When W in fcc Rh: grain-boundary diffusion, Σ9 (221)[1-10] symmetric tilt is calculated with r2SCAN (remark: this method missed its lab check), the activation energy for diffusion along [1-10] (including any defect formation energy) is 2.56 eV, the activation energy for diffusion along [11-4] (including any defect formation energy) is 2.66 eV, the activation energy in the easiest direction minus the bulk value is -1.62 eV and the activation enthalpy of s·δ·D_gb relative to volume diffusion, lowest-energy direction is -1.78 eV.

We ran HISS on an interfacial N dangling bond backed by two Si and one Ga, with H added, in Si3N4 on the polar faces of GaN (1.4 Å into the amorphous Si3N4 from interface 1, the Ga face, (0001), of GaN against Si3N4) (remark: one site in one model; shallow levels aren't counted; a lower structure may be missing; a form with H as a separate proton is probably lower) and found that its charge state with the lowest formation energy at every Fermi level in the GaN gap is 0.00 e.

We ran r²SCAN on HSE06 geometries on Nb on Hf's site next to a vacancy of O in monoclinic HfO2 (P21/c) (charge 0, spin 1/2, on the O site with 4 Hf at a mean 2.20 Å, about C1 symmetry, nucleus: Hf with 6 O at 2.06 to 2.19 Å, 3.35 Å from the atom with the most spin) (remark: hardly checked against measurements for such a metal; the isotropic part lacks core polarization) and found that its A_iso(¹⁷⁷Hf) is -24.4 MHz and its ¹⁷⁷Hf anisotropic hyperfine parameter b (A∥ = a + 2b) is -1.54 MHz.

When an ordered monolayer of the carboxylic acid C13H10O2 (R-COOH → RCOO* + H*, R = biphenyl-4-yl, H* on a surface anion) on pristine AlN(10-10) (2.59 molecules per nm², 2 per cell) is calculated with BEEF-vdW on rev-vdW-DF2 geometries (remark: this kind of calculation missed its lab check; such changes were mostly too negative), the ΔWF upon coating (vacuum-level offset, band bending not included) is -1.41 eV.

We ran RPBE on r²SCAN geometries on a Ca-on-Rh substitution (Ca_Rh) in RhAl (Pm-3m) (rich limits set by the pure elements or spontaneous vacancies, ignoring other compounds) (remark: not checked against measurements; may not be converged with the cell's size) and found that its Ca impurity formation energy in the Rh-rich limit, referenced to bulk Ca is 3.84 eV and its Ca impurity formation energy in the Al-rich limit, referenced to bulk Ca is 2.25 eV.

When a dangling bond on an O atom bonded to two Hf, near the interface between amorphous HfO2 and 1L WSe2 (1.5 Å into the amorphous HfO2 from interface 1, total charge 0, reaction: O-H + H′2 → O-H′ + HH′) is calculated with HSE06+D3(BJ) (remark: one path at one site in one model; HSE06 and r2SCAN have different tops; r2SCAN's zero-point terms may not suit the hybrids; not checked against measurements), the relative energy of the transition structure (zero: neutral passivated defect alone + gaseous H2) is 1.80 eV.

We ran r2SCAN on an In atom (with a share of the trapped electrons; neighbours O at 2.10, 2.14 and 2.15 Å; nearest metal Zn at 2.63 Å; 2.47 Å from the defect) at interstitial H (charge -1; as a hydroxyl; nearest metals Zn at 2.4 Å, In at 2.5 Å, Zn at 2.7 Å, In at 2.8 Å and In at 3.0 Å) in amorphous multicomponent oxide with In, Ga and Zn cations in a mole ratio of 4:1:1 (remark: a learned potential made the glass; it may ionize in a larger cell; metals trap two of the electrons, and in HSE06 such forms are almost never as stable as charge +1) and found that its s-electron gain inside the atomic sphere vs. the same atom with no defect is 0.21.

We ran ωB97M-V/SMD//B3LYP-D4 with no outer waters on the aqueous conversion of [Zr(C6H12NO3)(OH)(H2O)] (distorted octahedral, singlet, ligand bound by 3 alcohol O and 1 amine N) to [Zr(C6H13NO3)(OH)2] (octahedral, singlet, ligand bound by 2 alcohol O, 1 alcohol OH and 1 amine N, protonated at coordinated alcohol O) (balanced by liquid water; ligand, in any protonation state: triethanolamine) (remark: not checked against measurements) and found that its standard Gibbs free energy change at 25 °C is -8.0 kJ/mol.

We ran ωB97X-D3(BJ) on the transition state of the gas-phase abstraction Ru(cod)(CO)3 + NH2 → Ru(cyclo[CH2CH2CHCHCH2CHCHCH])(CO)3 + NH3 (doublet path; cod: 1,5-cyclooctadiene) and found that its breaking C–H bond length is 1.25 angstrom, its bond order (Mayer) of the C–H bond undergoing cleavage is 0.61, its incipient N–H bond distance is 1.39 angstrom and its Mayer bond index for the forming N-H bond is 0.43.

We ran HSE06 on an In vacancy near the Al2O3/As-terminated In0.5Ga0.5As(001) interface (2.3 Å into the In0.5Ga0.5As from interface 2, the lower As-terminated (001) face of In0.5Ga0.5As against Al2O3, at a site bonded to 4 As) (remark: one site in one model; a metastable level; the defect moves or rebonds away from this site; includes a wider rearrangement of the stack; this method missed its lab check) and found that its defect transition level (-1/-2) above E_V of In0.5Ga0.5As is 0.43 eV, its trap level (-1/-2) below E_C of In0.5Ga0.5As is 0.08 eV, its ε(-1/-2) − E_VBM, a-Al2O3 is 4.02 eV and its conduction band minimum of amorphous Al2O3 minus the (-1/-2) charge transition level is 1.42 eV.

We ran rev-vdW-DF2 on r²SCAN+rVV10 geometries on the reaction Si-Si + H2S → Si-SH + H-Si of one molecule with one Si-Si bond in hydrogenated amorphous silicon carbide (a-SiC:H, 42 at.% H, Si40C44H60 cell) (at one 2.21 Å bond picked for a low transition state, with the attacked Si bonded to 1 H, 2 C and 1 Si, and the leaving Si to 3 C and 1 Si at angles of 88°, 100° and 115° to the bond) (remark: the same calculation in r2SCAN+rVV10 missed its lab check on reaction energies; the glass is a bond-switching model; other bonds change too; the attacked bond doesn't fully break) and found that its reaction energy relative to the gas-phase molecule and the pristine glass (negative = exothermic) is 1.01 eV.

We ran HSE06 on interstitial carbon near the 4H-SiC(0001)/Al2O3 interface (1.0 Å into the amorphous Al2O3 from interface 1, the Si face, (0001), of 4H-SiC against Al2O3, bonded to 1 O + 1 Si at charge +2, bonded to 1 Al + 1 H + 1 O + 1 Si at charge -2, Fermi level at the VBM of 4H-SiC, against graphite) (remark: one site in one model; includes a wider rearrangement of the stack; not checked against measurements) and found that its formation energy of the defect with charge q = +2 is 1.51 eV, its formation energy of the defect with charge q = +1 is 2.61 eV and its formation energy of the defect with charge q = 0 is 4.19 eV.

When the gas-phase dissociative ionization e⁻ + Mg(EtCp)F → MgF + EtCp⁺ + 2 e⁻ is calculated with CCSD(T)//ωB97X-D3(BJ) (remark: not checked against measurements; a ground state's spin is unsure), the thermodynamic threshold energy at 0 K is 11.54 eV.

We ran HSE06 on r²SCAN geometries on an In atom (bonded to 5 O; to 6 O without the defect; 2.36 Å from the defect) at an O vacancy holding one H (charge +1; as H on metal; the missing O was bonded to 2 In and 2 Zn; nearest metals Zn at 1.9 Å, Zn at 2.0 Å, In at 2.2 Å, In at 2.4 Å and Ga at 3.3 Å) in amorphous multicomponent oxide with In, Ga and Zn cations in a mole ratio of 5:1:3 (remark: such values missed their lab check, which had only other elements; a learned potential made the glass; the sign means little, as η is near 1) and found that its QCC C_Q for In-115 is 201 MHz.

When CO adsorbed on bare monoclinic WO3(001) (coverage 0.92 per nm², intact) is calculated with r²SCAN+rVV10, the adsorption energy, negative when adsorption is favourable is -0.60 eV.

When the Zr–Ca complex (Zr_Al–Ca_Al) in sapphire (Al2O3) (charge +1, spin 1/2, about C1 symmetry, nucleus: Al with 6 O at 1.79 to 2.19 Å, 2.19 Å from the atom with the most spin) is calculated with PBEsol on HSE06 geometries, the aluminum-27 nuclear quadrupole coupling eQV_zz/h is -6.96 MHz and the site spin magnetisation (Voronoi-cell integration) is -0.002 electrons.

We ran LAK with a full core hole on r²SCAN geometries on an O atom (neighbours Ga at 1.88 Å (which has 5 O), Zn at 2.02 Å (5 O), In at 2.21 Å (6 O), In at 2.38 Å (4 O); 3.44 Å from the defect) at an O vacancy (charge 0; the missing O was bonded to 1 In, 1 Ga and 2 Zn; nearest metals Zn at 1.7 Å, In at 1.7 Å, Ga at 2.0 Å, Zn at 2.4 Å and Zn at 3.5 Å) in amorphous multicomponent oxide with In, Ga and Zn cations in a mole ratio of 2:1:3 (1 eV broadening, energy scale calibrated to ZnO's measured peak) (remark: such values missed their lab check; a learned potential made the glass; it may ionize in a larger cell; includes a lasting rearrangement of the glass) and found that its O K-edge absorption threshold (taken at a cross-section of 0.25 Mb) is 531.84 eV, its center of gravity of the O K-edge absorption from 528 to 548 eV is 538.39 eV, its oxygen K-edge absorption peak energy (1st of 3 peaks) is 534.2 eV, its photon energy of O K-edge absorption peak 2 of 3 is 537.7 eV and its position of the 3rd of 3 oxygen K-edge X-ray absorption peaks is 546.4 eV.

When the homogeneous gas-phase protolytic reaction between Sn(CH3O)Cl and CH3OH producing Sn(CH3O)2 and HCl is calculated with collision-limit rate theory on ωB97M-V//ωB97X-D3(BJ) (remark: this method missed its lab check on rates; no saddle was found, and the real rate may be far lower), the base-10 logarithm of an upper bound on the probability of reaction per collision (100 °C, high-pressure limit) is -10.3, the base-10 logarithm of an upper bound on the probability of reaction per collision (200 °C, high-pressure limit) is -8.3, the base-10 logarithm of an upper bound on the probability of reaction per collision (300 °C, high-pressure limit) is -7.1 and the base-10 logarithm of an upper bound on the probability of reaction per collision (400 °C, high-pressure limit) is -6.2.

We ran ωB97M-V//ωB97X-D3(BJ) on the gas-phase dissociative electron attachment e⁻ + NbF5(SMe2) → NbF5⁻ + Me2S (remark: not checked against measurements) and found that its thermodynamic threshold energy at 0 K is -1.06 eV.

We ran r2SCAN on W on Hf's site next to Y on Zr's site in HfZrO4 (Pc) (an ordered alloy, in its lowest form at each charge) (remark: not checked against measurements) and found that its trace of the relaxation volume tensor for q = +1, E_F at the VBM is 2.7 Å3, its relaxation volume (charge state +1, electron reservoir at the CBM) is 4.8 Å3, its slope of defect formation energy vs. (001) biaxial tensile strain, charge state +1, Fermi level at VBM is -60 meV/% and its first derivative of the defect formation energy with respect to tensile strain, [100] uniaxial stress, q = +1, Fermi level pinned at the top of the valence band is -49 meV/%.

When I migration by the interstitial mechanism in TiSi2 (Fddd) (at rest I takes a site of Si and pushes that atom out, with a the shortest axis and c the longest, in the fastest direction, along [001], under 1 bar of I2, as if the solution stayed dilute and no compound formed) is calculated with RPBE + harmonic transition-state theory on rescaled r²SCAN geometries and vibrations (remark: not checked against measurements; the small cell strains the interstitial, raising its energy; the small cell strains the saddle, raising its energy; one saddle of the network is mostly a move of host atoms, with an assumed prefactor; one hop wasn't confirmed by a DFT saddle, so a barrier may be higher), the log₁₀[Φ/(atoms m⁻¹ s⁻¹)] at 100 °C is -88.1, the log₁₀[Φ/(atoms m⁻¹ s⁻¹)] at 400 °C is -41.1 and the log₁₀[Φ/(atoms m⁻¹ s⁻¹)] at 800 °C is -19.3.

We ran r2SCAN on a Ta atom (bonded to 1 H at 1.75 Å and 5 N at 2.13 to 2.34 Å; bonded to the added H; 4.5 Å into the electrode from the electrode's other outer plane) at interstitial H (3.2 Å into the electrode from the electrode's outer plane) in a stack of TaN(001)/amorphous HfO2/TaN(001) with an excess of 4.8 O atoms nm⁻² (remark: one small model of the interface; the stack has a lower, rebuilt form) and found that its ground-state Bader charge of Ta is 1.62 e.

When SiH3Cl on the Ni/Si-terminated (111) surface of NiSi at an initial CH2CHCH2 coverage of 1.7 nm⁻² (1.16 nm² cell) is calculated with rev-vdW-DF2, the q_Bader(ads) is -0.14 e, the ΔWF on adsorption is 0.38 eV and the ω_max of the adsorbate (harmonic) is 2117 1/cm.

When the aqueous cleavage of the Si-O bond of Si(CH3)(OH)2-OSiH3 (a cluster model of a low-k organosilicate) by H2O2 (keeping its O-O bond) (3 further explicit waters, etchant at 1 mol/L, associative path) is calculated with ωB97M-V/C-PCM//B3LYP-D4 (remark: this method missed its lab check; the change with temperature is unreliable), the log₁₀(k_TST/s⁻¹) per bond (80 °C, [etchant] = 1 M) is -3.9.

We ran r²SCAN on HSE06 geometries on the Ti–Si complex (Ti_Hf–Si_Hf) in hafnon (HfSiO4) (charge -1, spin 1/2, about Cs symmetry, nucleus: Si with 4 O at 1.63 to 1.65 Å, 3.12 Å from the atom with the most spin) and found that its site spin magnetisation (Voronoi-cell integration) is 0.001 electrons.

When those unreacted O-H bonds that were held in place (5 per cell) around the step O-MoCl4* + SiH4 → O-MoHCl3* + SiH3Cl (earlier: MoCl5 binds at O-H and loses Cl as HCl) on α-cristobalite SiO2(101) with 4.9 single silanols per nm² (1.6 nm² cell) is calculated with finite-field PBEsol (remark: not checked against measurements; each bond is taken as a local mode), the total infrared stretching intensity before the reaction step, polarised perpendicular to the surface is 46 km/mol.

When an O vacancy near the interface of HfO2/SiO2 on Si(001) (model 2) (2.0 Å into the amorphous HfO2 from interface 3, the second interface of SiO2 with HfO2, at a site bonded to 3 Hf) is calculated with HISS (remark: one site in one model; one charge is only metastable; the glass itself may hold the carrier; the defect moves or rebonds away from this site; a lower structure may be missing; the same calculation in HSE06 missed its lab check), the E(+2/0) − E_V, with E_V of Si is 2.03 eV.

When the reaction Y* + 3 F* + 2 CH3OH(g) → Y vacancy + YF(OCH3)2(g) + 2 HF(g) at a top Y atom (originally bonded to 8 F) on YF3 surface with (010) orientation (1.66 nm² cell) is calculated with rev-vdW-DF2//r²SCAN+rVV10 (remark: r2SCAN+rVV10 missed its lab check on which materials etch), the overall reaction energy, normalised to the number of atoms removed is 6.70 eV.

We ran RPBE//rev-vdW-DF2 on aluminum-assisted abstraction RuOF4* + Al* → RuOF3* + AlF* on Ru(0001) precovered with 13.8 Al per nm² (1.02 nm² cell) (remark: an adsorbed state may be short-lived; it may split as it lands; the surface itself rearranges; the barrier may be too high, as the path starts above the reactants' lowest state; the barrier may be too low, as DFT didn't follow the whole path) and found that its E_a relative to separately adsorbed reactants is 1.58 eV.

We ran rev-vdW-DF2//r²SCAN+rVV10 on the reaction Si(SiH3)4(g) → Si(SiH3)3* + SiH3* (dissociative adsorption; the two halves go to facing atoms of two dimer rows) at whichever two nearby dimer atoms give the lowest path (bare Ge and bare Ge) on clean (001) surface of germanium with 2×1 periodicity (2.56 nm² cell) (remark: not checked against measurements) and found that its adsorption energy before reaction (negative if bound) is -0.74 eV, its energy of reaction, from isolated reactants to product is -1.68 eV and its energy of the product at the best site found, relative to the separated reactants is -2.03 eV.

When the gas-phase ion-pair formation e⁻ + Cr(CO)5(SMe2) → Cr(CO)4(SMe2)⁻ + CO⁺ + e⁻ is calculated with ωB97M-V//ωB97X-D3(BJ) (remark: not checked against measurements), the thermodynamic threshold energy at 0 K is 14.52 eV.

When BeTe (F-43m) (in tension along [111], other stresses relaxed) is calculated with RPBE, the true tensile stress at 1% strain is 1.07 GPa, the true tensile stress at 2.5% strain is 2.60 GPa, the true tensile stress at 5% strain is 4.87 GPa, the true tensile stress at 7.5% strain is 6.73 GPa, the true tensile stress at 10% strain is 8.01 GPa and the true tensile stress at 12.5% strain is 8.49 GPa.